{"compound": "β-phase Si3N4 (0001) surface with areal densities of 6.0 NH2/nm² and 6.0 NH/nm²", "system": "band of the Si-N stretch of NH2 bonded to Si (mixed with the motion of the slab's own bonds; 2 modes per cell) at the reacting site before the step N-H* + SiMe3(NMe2) → N-SiMe2(NMe2)* + CH4, cell area 1.5 nm²", "method": "rev-vdW-DF2", "remark": "not checked against measurements", "infrared intensity (per cell, field normal to the surface) [km/mol]": 40}
{"compound": "the reaction SiI2OC(CH3)(CHC(CH3)(O))* → acac* + SiI2* on Ru/Si-terminated CsCl-type RuSi(110)", "system": "acac: acetylacetonate", "method": "r²SCAN+rVV10//rev-vdW-DF2", "remark": "the same calculation in rev-vdW-DF2 missed its lab check", "activation barrier from the adsorbed reactant [eV]": 1.25}
{"compound": "rutile TiO2", "system": "(111) film strained 50% of the way to the lattice of RhO2, space group Imma, the ideal rutile cell's axes a ≤ b, single domain at 0 K and fixed strain", "method": "PBEsol", "remark": "the same calculation in r2SCAN+rVV10 missed its lab check; undoped rutile TiO2 comes out much too soft", "mean static permittivity": 298, "static permittivity normal to the film": 388, "static permittivity along a": 176, "static permittivity along b": 176, "static permittivity along c": 540}
{"compound": "gas-phase protolysis Cu(hfac)(vtms) + HCl → Cu(vtms)Cl + Hhfac", "system": "Hhfac: hexafluoroacetylacetone (enol), hfac: hexafluoroacetylacetonate, vtms: vinyltrimethylsilane, SiC5H12", "method": "r²SCAN-D4//ωB97X-D3(BJ)", "remark": "the same calculation in ωB97M-V missed its lab check on transition metals' reaction enthalpies", "reaction enthalpy at 298 K [kJ/mol]": 30.1}
{"compound": "Ru", "system": "substitutional vanadium atom", "method": "r2SCAN", "remark": "the same calculation in PBEsol missed its lab check", "lowest principal value of the elastic dipole (positive if it expands the crystal) [eV]": -1.1, "middle principal value of the elastic dipole (positive if it expands the crystal) [eV]": -1.1, "highest principal value of the elastic dipole (positive if it expands the crystal) [eV]": -0.3}
{"compound": "amorphous InGaZnO4 of low density (5.53 g/cm³)", "system": "24 Ga atoms, defect-free, quenched sample 6", "method": "r²SCAN with semicore states", "remark": "such values missed their lab check; a learned potential made the glass", "mean size of the quadrupole coupling C_Q of ⁷¹Ga (over all) [MHz]": 17.8, "mean size of the quadrupole coupling C_Q of ⁷¹Ga (over the 21 bonded to 4 O) [MHz]": 18.1, "mean size of the quadrupole coupling C_Q of ⁷¹Ga (over the 3 bonded to 5 O) [MHz]": 16.3}
{"compound": "pair of neutral He atoms in vacuum", "system": "lowest-energy electronic solution found", "method": "scalar-relativistic r²SCAN", "highest occupied orbital energy (0.25 Å apart) [eV]": -4.84, "highest occupied orbital energy (0.3 Å apart) [eV]": -4.40, "highest occupied orbital energy (0.35 Å apart) [eV]": -4.15, "highest occupied orbital energy (0.4 Å apart) [eV]": -3.67, "highest occupied orbital energy (0.45 Å apart) [eV]": -3.74, "highest occupied orbital energy (0.5 Å apart) [eV]": -4.11}
{"compound": "(001) face of bare monoclinic WO3", "system": "ordered monolayer of the phosphonic acid C11H25O3P (R-PO(OH)2 → RPO3H* + H*, R = undecyl, H* on a surface anion), grafting density 3.69 molecules/nm², 2 per simulation cell", "method": "rev-vdW-DF2", "remark": "this kind of calculation missed its lab check; protons moved, so the layer isn't quite the equation's product", "monolayer thickness (from the uncoated surface's top atom to the molecules', not counting H) [Å]": 10.8}
{"compound": "aqueous conversion of [TiO(C2H5NO2)(H2O)4]²⁺ (distorted octahedral, singlet, ligand bound by 1 carboxyl O, protonated at amine N) to [Ti(C2H5NO2)(OH)2(H2O)3]²⁺ (octahedral, singlet, ligand bound by 1 carboxyl O, protonated at amine N)", "system": "balanced by liquid water; ligand, in any protonation state: glycinate", "method": "PBE0-D3(BJ)/SMD//B3LYP-D4 with no outer waters", "remark": "not checked against measurements", "standard Gibbs energy change at 25 °C [kJ/mol]": -10.9}
{"compound": "the reaction SiHCl2* → SiHCl* + Cl* on Ni-terminated δ-Ni2Si(100) (axes b < a < c)", "method": "r²SCAN+rVV10//rev-vdW-DF2", "remark": "not checked against measurements", "reaction energy (each species adsorbed separately) [eV]": -0.02}
{"compound": "gas-phase dissociation V(OMe)2 → V(OMe) + OCH3", "method": "CCSD(T)//ωB97X-D3(BJ)", "remark": "not checked against measurements", "bond dissociation energy at 0 K [eV]": 5.10}
{"compound": "Mo-substitutional Ge in freestanding ML 2H-MoSe2", "method": "HSE06", "remark": "such sites, shapes and spins missed their lab check", "distance from the Ge atom to its nearest neighbour, Se (charge +1) [Å]": 2.56, "Bader charge of the Ge atom (charge +1) [e]": 1.03, "distance from the Ge atom to its nearest neighbour, Se (charge 0) [Å]": 2.43, "Bader charge of the Ge atom (charge 0) [e]": 0.97, "net spin moment (charge -1) [μB]": 1, "distance from the Ge atom to its nearest neighbour, Se (charge -1) [Å]": 2.52}
{"compound": "H–Si(110) (one Si–H bond per top-layer atom)", "system": "surface Si atom (bonded to H and 3 Si; level with the surface's top heavy atom; one of 12 alike)", "method": "r²SCAN ΔSCF on r²SCAN+rVV10 geometries", "core-level Si 2p3/2 binding energy (from the vacuum level, calibrated to one measured line) [eV]": 104.13, "core-level Si 2p3/2 binding-energy shift (relative to the substrate's own line) [eV]": 0.24, "initial-state part of the Si 2p3/2 shift (relative to the substrate's own line) [eV]": -0.11, "final-state (screening) part of the Si 2p3/2 shift (relative to the substrate's own line) [eV]": 0.35}
{"compound": "In dangling bond (backed by two As and one O) with added F near the interface of HfO2 on In-terminated InAs(001)", "system": "0.2 Å deep in InAs, from interface 1 at its cation-terminated top (001) face bordering HfO2", "method": "HSE06", "remark": "one site in one model; the site was built around H, so may be tight; a lower structure may be missing; the passivant also bonds to other atoms; not checked against measurements", "binding energy (positive if bound) relative to a free F atom (charge 0 before and after) [eV]": 4.91, "binding energy (positive if bound) relative to a free F atom (Fermi level at the VBM of InAs) [eV]": 3.91, "binding energy (positive if bound) relative to a free F atom (Fermi level at mid-gap of InAs) [eV]": 4.03, "binding energy (positive if bound) relative to a free F atom (Fermi level at the CBM of InAs) [eV]": 4.15}
{"compound": "the gas-phase dissociation BF3(PMe3)⁺ (in loosely held pieces) → BF2(PMe3) + F⁺", "method": "ωB97M-V//ωB97X-D3(BJ)", "remark": "not checked against measurements", "dissociation energy at 0 K [eV]": 16.10}
{"compound": "Al-doped wurtzite Ga0.75Sc0.25N with Al on 25% of cation sites", "system": "stress-free, Ga24Sc12Al12N48 SQS supercell, one configuration", "method": "r²SCAN+rVV10", "remark": "not checked against measurements", "static permittivity perpendicular to c (at fixed strain)": 9.92, "static permittivity along c (at fixed strain)": 12.37}